ionizing electron–ZrCl4(OH2) collision producing ZrCl4 + H2O⁺ + 2e in the gas phase by PBE0-D3(BJ)//ωB97X-D3(BJ) (remark: not checked against measurements) -> minimum energy thermochemically required for the reaction at 0 K 12.99 eV
gas-phase ion-pair formation e⁻ + GaBr3(NCMe) → GaBr2(NCMe)⁺ + Br⁻ + e⁻, NCMe: acetonitrile by ωB97M-V//ωB97X-D3(BJ) (remark: not checked against measurements) -> minimum energy thermochemically required for the reaction at 0 K 6.66 eV
missing oxygen atom in amorphous In-Ga oxide with an In-to-Ga atomic ratio of 1:2, 180-atom sample no. 1, Fermi level at the conduction band minimum, against ½O2 by HISS (remark: a learned potential made the glass; not checked against measurements; corrected for the glass's own relaxation) -> defect formation energy at the lowest-energy site, q = +2 2.85 eV
Si3N4(0001) (β phase, NH2: 6.0 nm⁻², NH: 6.0 nm⁻²), Ga atom (in C2H6Ga; bonded to 2 C, and to N of the surface) of the adsorbed product of the step N-H* + GaMe3 → N-GaMe2* + CH4, coverage 0.67 per nm² by PBEsol ΔSCF on r²SCAN+rVV10 geometries (remark: its lab check passed, but had no case like this; its calibration, in a metal, may not carry over; the product may have lower forms) -> binding energy Eb of the gallium 2p3/2 level with respect to the vacuum level of the surface without adsorbates (calibrated to one measured line) 1121.47 eV
surface-bound Ti(CH3NCH2) on (210)-oriented TiSi (silicon termination, axial lengths b < c < a) by rev-vdW-DF2 -> net QTAIM charge on the adsorbate 0.28 e, work function shift on adsorption at 1 adsorbate per 0.97 nm² -0.86 eV, harmonic ν_max of the adsorbate 3036 cm⁻¹
3C-gallium(III) phosphide, nitrogen interstitial by DD-RSH-CAM (remark: a lower state may be missing; this method missed its lab check) -> E(0/+1) - E_VBM 0.51 eV, E_CBM - E(0/+1) 1.80 eV, E(-1/0) - E_VBM 1.54 eV, E_CBM - E(-1/0) 0.77 eV
the reaction TaCp(CO)4(g) + 3/2 [AlCl3]2(g) + 5 H2(g) → Al3Ta(s) + CpH(g) + 4 CO(g) + 9 HCl(g) by RPBE//rev-vdW-DF2 (remark: this method missed its lab check, putting depositions too far uphill) -> reaction energy (electronic) 12.17 eV, reaction free energy at 200 °C with each gas at 1 bar 7.38 eV, reaction free energy at 300 °C with each gas at 1 bar 6.43 eV, reaction free energy at 400 °C with each gas at 1 bar 5.49 eV
a-InZnO (In:Zn = 1:3), O atom (bonded to 1 In and 3 Zn; 2.70 Å from the defect) at interstitial H (charge -1; as H on metal; nearest metals Zn at 1.6 Å, Zn at 1.9 Å, In at 2.7 Å, Zn at 2.9 Å and Zn at 2.9 Å) by r²SCAN (remark: not checked against measurements; a learned potential made the glass; usually not the lowest form at this charge; includes a lasting rearrangement of the glass; without the cell's charged background, about 0.2 eV higher per unit of positive charge; with the core hole its sign may differ) -> initial-state O 1s core-level shift (CLS) from the mean O binding energy in the defect-free film 0.14 eV, initial-state O 1s core-level binding energy shift relative to the same atom in the defect-free structure 0.02 eV
InMe3 adsorbed on Si(110), with one H on each top Si atom, coverage 0.80 per nm², intact by HSE06-D3//r²SCAN+rVV10 (remark: not checked against measurements) -> adsorption energy (negative if bound) -0.57 eV
solid Zr(C14H25N2)2(NMe2)2 (C14H25N2 has SMILES CC(=NC1CCCCC1)[N-]C1CCCCC1), molecular crystal, space group P21/c, 4 formula units per primitive cell by r²SCAN+rVV10//rev-vdW-DF2 (remark: the same calculation in rev-vdW-DF2 missed its lab check on differences between like compounds) -> ΔE_sub (static, no vibrations) 188.1 kJ mol⁻¹, latent heat of sublimation at 298 K, estimated by subtracting 2RT from the static energy 183.1 kJ mol⁻¹
amorphous Al2O3 surface with OH at an areal density of 7.2 nm⁻², surface O atom (bonded to H and Al, and to Ta of the adsorbate; 0.6 Å below the adsorbate-free surface's top heavy atom) beside reacted Ta(NMe2)5 (turned into C10H31N5Ta (with H from the slab, on O)), coverage 0.45 per nm² by r²SCAN on r²SCAN+rVV10 geometries (remark: one small patch, and a learned potential made the glass; the surface is metastable, as it has a lower form; other products may be lower) -> Bader charge on O in the ground state -1.40 e, final-state Bader charge of O, including the core-hole charge -1.05 e
polar o-ZrO2 with 3.12% of the cations replaced by Mn and 1.56% of the O sites left vacant as compensation, stress-free, one quasi-random Zr31MnO63 cell by r²SCAN+rVV10 (remark: not checked against measurements) -> theoretical band-gap energy (counting any defect levels) 2.06 eV
a-InGaZnO4 (low density, 5.24 g/cc), O atom (neighbours Ga at 1.75 Å (which has 3 O), Zn at 1.98 Å (5 O), Zn at 2.01 Å (4 O); 3.06 Å from the defect) at an O vacancy (charge +2; the missing O was bonded to 2 Ga and 1 Zn; nearest metals Ga at 2.3 Å, Ga at 2.8 Å, Zn at 3.4 Å and In at 4.0 Å) by LAK ΔSCF on r²SCAN geometries (remark: not checked against measurements; a learned potential made the glass; without the cell's charged background, about 0.2 eV higher per unit of positive charge) -> XPS chemical shift ΔEb of the O 1s level relative to its mean in the defect-free film 0.09 eV
the gas-phase reaction ZnMe(CF3) → ZnMe + CF3 by a collision-limit estimate on ωB97M(2)//PBE0-D3(BJ) (remark: not checked against measurements) -> upper-limit estimate of log10(k∞ / s⁻¹) at T = 200 °C -16.9, upper-limit estimate of log10(k∞ / s⁻¹) at T = 300 °C -10.8, upper-limit estimate of log10(k∞ / s⁻¹) at T = 400 °C -6.5
clean (001) surface of C54-TiSi2, MoCl5 adsorbed on a full inhibitor layer of (dimethylamino)trimethylsilane (bound by SiMe3(NMe2) → SiC3H9* + C2H6N*; 1.3 per nm²), less one molecule per cell,, 1.57 nm² cell by transition-state theory on r²SCAN+rVV10 (remark: not checked against measurements; the inhibitors move aside, over an unknown barrier; the slab has a lower form; with estimated vibrations) -> Arrhenius activation energy of molecular desorption at 400 °C 7.54 eV, log10(A_des / s⁻¹) for molecular desorption at 400 °C 19.4, decadic logarithm of the molecular desorption rate constant in s⁻¹ at 250 °C -53.3, decadic logarithm of the molecular desorption rate constant in s⁻¹ at 400 °C -37.1, decadic logarithm of the molecular desorption rate constant in s⁻¹ at 550 °C -26.8
bare hexagonal La2O3(0001), reaction SiMe3(NMe2) → SiMe3* + NMe2* (dissociative adsorption), 1.20 nm² cell by RPBE//r²SCAN+rVV10 (remark: not checked against measurements) -> E_ads before reaction (negative = bound) 0.39 eV, overall reaction energy, from the separated reactants to the product 0.62 eV, product energy referenced to the separated reactants, at the energetically preferred site found 0.63 eV
Al(CH3CH(CH2)CH3)(Cp)_ads → Al(Cp)_ads + CH3CH(CH2)CH3_ads on CoAl(110) (Al/Co termination, Cp = cyclopentadienyl) by harmonic transition-state theory on optB88-vdW//rev-vdW-DF2 (remark: the same calculation in rev-vdW-DF2 missed its lab check on barriers; the program warned about an electronic state; a much lower path may exist) -> log10 k_fwd (s⁻¹) at 200 °C -0.8, log10 k_fwd (s⁻¹) at 300 °C 1.8, log10 k_fwd (s⁻¹) at 400 °C 3.7
Li2Ga in Cmcm, r2SCAN structure, axes c < a < b by LAK + Boltzmann transport with a constant mean free path (remark: the same calculation in r2SCAN missed its lab check) -> Hall carrier concentration nH at 295 K (from the magnitude of the mean RH) 4.15 ×10²² cm⁻³, carrier Hall mobility normalised to a mean free path of 1 nm at 295 K 0.980 cm2/V·s
amorphous oxide with a metal composition of In:Ga:Zn = 1:1:2, Ga atom (neighbours O at 1.83, 1.84 and 1.85 Å; H at 1.62 Å; nearest metal Ga at 3.08 Å; 1.62 Å from the defect) at an O vacancy holding one H (charge -1; as H on metal; the missing O was bonded to 2 Ga and 1 Zn; nearest metals In at 1.8 Å, Zn at 2.1 Å, Ga at 2.7 Å, In at 3.0 Å and Ga at 3.1 Å) by r²SCAN (remark: such values missed their lab check; a learned potential made the glass; it may ionize in a larger cell; metals trap two of the electrons, and in HSE06 such forms are almost never as stable as charge +1) -> C_Q(⁷¹Ga) -13.4 MHz, EFG asymmetry parameter η 0.53
bare W(110), reaction [C2H3O2]* + Hf(MeCp)2Me(OMe) → Me* + [C2H3O2]Hf(MeCp)2(OMe)* (Hf(MeCp)2Me(OMe) = methoxo(methyl)bis(methylcyclopentadienyl)hafnium) at a full inhibitor layer of acetic acid (bound by AcOH → C2H3O2* + ½ H2; 7.4 per nm²), 1.48 nm² cell, gas at 10 Pa by transition-state theory on r²SCAN+rVV10 (remark: not checked against measurements; from a constrained structure, not a true saddle; with estimated vibrations) -> log10(A / s⁻¹) for the reaction from the adsorbed state at 250 °C 9.7, log k (base 10, k in s⁻¹) for the surface reaction from the adsorbed state at 250 °C -58.7
α-Ga2O3 in R-3c, Au on Ga's site by DD-RSH-CAM -> zero-phonon energy for electron capture at a centre of charge +1 3.04 eV, lattice reorganization energy λ (e⁻ capture, initial q = +1) 1.52 eV, mean phonon energy Eph for capture of an electron by the +1 charge state 79 meV, lower-bound estimate of the Huang–Rhys parameter S for electron trapping in charge state +1 19.3, classical barrier for nonradiative electron capture in the +1 charge state 0.38 eV, peak photon energy emitted if electron capture by the +1 charge state is radiative 1.52 eV
adsorbate-free Ir (111) facet, Al atom (bonded to 2 Cl and C, and to 3 Ir of the surface) of intact adsorbed AlMeCl2, coverage 0.98 per nm² by RPBE ΔSCF on r²SCAN+rVV10 geometries (remark: not checked against measurements) -> core-level Al 2p3/2 binding-energy shift (relative to Al bonded to C and 2 Cl in gaseous AlMeCl2, after adding the adsorbate-free surface's work function) -2.51 eV
hole-induced peroxide defect (self-trapped holes, net charge +2) in amorphous In-Ga-Zn oxide of atomic ratio In:Ga:Zn = 3:1:2, on atoms within a few Å of an O site at the top of the valence band, originally bonded to Zn at 1.86 Å, Zn at 1.92 Å, Zn at 1.96 Å, Fermi level at the conduction band minimum, against the perfect film by HISS (remark: a learned potential made the glass; not checked against measurements, and a related check on crystals missed; one site in one model) -> E_f (q = +2) 3.30 eV
thermal ALD of RuSi on Ru/Si-terminated CsCl-type RuSi(110) from Ru(C6H6)(chd), then SiCl4, then H2, doses: 10 Pa for 2 s then 100 Pa for 10 s then 100 Pa for 10 s, with 5 s purges, chd: 1,3-cyclohexadiene by a mean-field microkinetic model on optB88-vdW//rev-vdW-DF2 (worse than guessing on published processes) (remark: this model missed its lab check; growth from the precursor alone may be false; the model has no sink for the precursor's carbon, so any that stays limits growth; some by-products' volatility is assumed; no growth of RuSi; that may be false, as this functional puts deposition too far uphill; not yet steady) -> net Ru growth per cycle at 100 °C 0.00 atoms/nm², net Si growth per cycle at 100 °C 0.024 atoms/nm²